Q: What does transition-state theory on ωB97M-V//r²SCAN+rVV10 give for the reaction N-H* + Hf(NO3)4 → N-Hf(NO3)3* + HNO3 at a full inhibitor layer of acetylacetone (enol) (bound by Hacac + NH2* → C5H7O2* + NH3; 3.4 per nm²) on non-crystalline Si3N4 with 4.3 surface NH2 and 4.3 surface NH per square nanometer (1.16 nm² cell, gas at 10 Pa) (remark: not checked against measurements; from a constrained structure, not a true saddle; its edge-sharing tetrahedra may be unusually reactive; one patch of a glass that a learned potential made; the final products' energy is unknown; the slab has a lower form; with estimated vibrations)?
A: The log10 of net reaction events per site per second at 150 °C, disregarding competing reactions is -45.9, the log10 of net reaction events per site per second at 250 °C, disregarding competing reactions is -36.4 and the log10 of net reaction events per site per second at 350 °C, disregarding competing reactions is -31.1.

Task: estimate the transition-state theory on ωB97M-V//r²SCAN+rVV10 result for the reaction O-H* + Hf(OtBu)4 → O-Hf(OtBu)3* + tBuOH (Hf(OtBu)4 = tetrakis(tert-butoxo)hafnium) at a full inhibitor layer of butylphosphonic acid (bound by BuPO3H2 + OH* → PC4H10O3* + H2O; 3.4 per nm²) on amorphous SiO2 film surface with an areal OH density of 4.1/nm² (1.45 nm² cell, gas at 10 Pa) (remark: not checked against measurements; crowded by its periodic images; from a constrained structure, not a true saddle; one patch of a glass that a learned potential made; other bonds change too; the final products' energy is unknown; the slab has a lower form; with estimated vibrations).
Answer: log10 of net reaction events per site per second at 150 °C, disregarding competing reactions -71.9, log10 of net reaction events per site per second at 250 °C, disregarding competing reactions -59.8 and log10 of net reaction events per site per second at 350 °C, disregarding competing reactions -51.5